Simulation summary

orthorhombic TaNb3Au [Cmmm, orthorhombic]; BEEF-vdW; DOS near EF (about ±0.4 eV): 1.013 states/eV per atom; excess enthalpy over a mechanical mixture of Fmmm Ta4Au and Fmmm Nb4Au: -11.00 meV per atom
FeBe3 [P4/mmm], -1.6% uniaxial strain along [110]; WC (remark: not the ground state); DOS near EF (about ±0.4 eV): 0.507 states/eV per atom; maximum local spin moment: 0.960 μ_B
monoclinic VCrTi2Ta2C6 [C2, monoclinic]; r2SCAN+rVV10 (remark: doubtful); DOS near EF (about ±0.4 eV): 0.313 states/eV per atom; spin polarisation in the vicinity of the Fermi level: -10.87 %; maximum local spin moment: 2.130 μ_B
tetragonal ZrTaAg [P4/nmm, tetragonal]; HSEsol; DOS near EF (about ±0.4 eV): 0.694 states/eV per atom
monoclinic Y4In3GaSe2 [Pm, monoclinic]; GGA-PBEsol; DOS near EF (about ±0.4 eV): 0.267 states/eV per atom; modulus of rigidity (Hill average): 39.31 GPa; Young's modulus (Voigt–Reuss–Hill average): 99.37 GPa; Γ-point frequency of the computational cell's topmost phonon branch: 233.6 cm^-1; excess enthalpy over a mechanical mixture of R-3m Y2Ga2Se and R-3m Y2In2Se: 9.156 meV per atom; Voigt-Reuss-Hill Poisson ratio ν_VRH: 0.264
rhombohedral Ge3Bi2SeTe5 [R3m, rhombohedral]; optB88-vdW; DOS near EF (about ±0.4 eV): 0.272 states/eV per atom
tetragonal In4BiSb2Se [I-42m, tetragonal]; GGA-PBEsol; DOS near EF (about ±0.4 eV): 0.291 states/eV per atom; modulus of rigidity (Hill average): 10.43 GPa; Young's modulus (Voigt–Reuss–Hill average): 28.68 GPa; elastic stiffness coefficient c11: 49.95 GPa; elastic stiffness coefficient c12: 33.25 GPa; elastic stiffness coefficient c13: 32.59 GPa
monoclinic Ge5Se6 [C2/m, monoclinic]; GGA-PBEsol; DOS near EF (about ±0.4 eV): 0.418 states/eV per atom; modulus of rigidity (Hill average): 26.10 GPa; Young's modulus (Voigt–Reuss–Hill average): 67.11 GPa; Γ-point frequency of the computational cell's topmost phonon branch: 207.8 cm^-1; Voigt-Reuss-Hill Poisson ratio ν_VRH: 0.286; longitudinal wave speed cL in a polycrystal: 3.883 km/s
cubic YSn3Sb4 [Pm-3m, cubic]; HSE; DOS near EF (about ±0.4 eV): 0.415 states/eV per atom
monoclinic Cs4BiSb3N4 [Cm, monoclinic]; HSE (remark: doubtful: it relaxed to a cell whose proportions differ from the given one's by over 8%); DOS near EF (about ±0.4 eV): 0.526 states/eV per atom; excess enthalpy over a mechanical mixture of C2/m CsBiN and C2/m CsSbN: -1.061 meV per atom
orthorhombic TaVIr2O8 [Immm, orthorhombic], +1% (001) biaxial strain, out-of-plane dimension fixed; HISS; DOS near EF (about ±0.4 eV): 0.101 states/eV per atom; maximum local spin moment: 1.030 μ_B; total energy per atom referenced to zero strain: 5.408 meV per atom; mean biaxial stress (tension positive): 7.961 GPa
Ir2SiGe3 [Pm]; HSE12s; DOS near EF (about ±0.4 eV): 0.280 states/eV per atom; excess enthalpy over a mechanical mixture of Pnnm IrGe2 and Pnnm IrSi2: -2.039 meV per atom
rhombohedral SrYAlGa3 [R3m, rhombohedral]; LDA; DOS near EF (about ±0.4 eV): 0.484 states/eV per atom; excess enthalpy over a mechanical mixture of F-43m SrYAl4 and F-43m SrYGa4: -11.76 meV per atom
tetragonal Sc4HfTiIn6 [I4/mmm, tetragonal], (001) plane strained biaxially by +2.25%; r²SCAN (remark: doubtful: two programs disagree under PBEsol); DOS near EF (about ±0.4 eV): 0.598 states/eV per atom
AlGaPN [I-4m2]; r²SCAN; DOS near EF (about ±0.4 eV): 0.285 states/eV per atom; Γ-point frequency of the computational cell's topmost phonon branch: 486.9 cm^-1
trigonal Sn7Ge4Si [P3m1, trigonal]; WC; DOS near EF (about ±0.4 eV): 0.121 states/eV per atom